First-principles data

MoRh3Al2 intermetallic (space group #123), (110) slab, 6.1-Å-thick slab | r2SCAN | WF: 4.72 eV
zirconium tantalum carbide (ZrTaC2) (space group #129), (100) slab, 9.6-Å-thick slab | HSE06 | WF: 3.46 eV
CaAuInGa intermetallic (space group #12), (100) slab, 10.4-Å-thick slab | HSE06 | WF: 3.17 eV
cobalt chromium phosphide (CoCrP2) (space group #11), (001) slab, 17.3-Å-thick slab | r2SCAN (remark: doubtful: the cells may be in different spin or electronic states, so their differences needn't come from the stated change) | WF: 5.34 eV
Sc2HfZn6 intermetallic (space group #191), (10-10) slab, 12.9-Å-thick slab | r2SCAN+SOC | WF: 4.29 eV
Au4Cu intermetallic (space group #139), (001) slab, 9.7-Å-thick slab | EV93 | WF: 4.40 eV
yttrium tungsten nitride (YWN2) (space group #62), (001) slab, 15.6-Å-thick slab | PBEsol | WF: 4.39 eV
Ag4SbSe4 (space group #12), (110) slab, 14.7-Å-thick slab | r2SCAN | WF: 5.41 eV
Ba2PtCu (space group R3m), (11-20) surface, 4.4 Å film | r2SCAN+SOC | WF: 2.53 eV
Sr2MgIn2 (space group P4/mbm), (100) surface, 11.9 Å film | HISS | WF: 2.57 eV
mercury niobium fluoride (Hg2NbF6) (space group #162), (10-10) slab, 4.3-Å-thick slab | HSE06 | WF: 6.00 eV
Sc2ZrCoCu2Al3 (space group #38), (010) slab, 5.7-Å-thick slab | PBEsol | WF: 3.28 eV